First-principles data

r2SCAN meta-GGA predicts that SrCaSn2O6 in #225 has a theoretical minimum direct energy gap of 2.396 eV.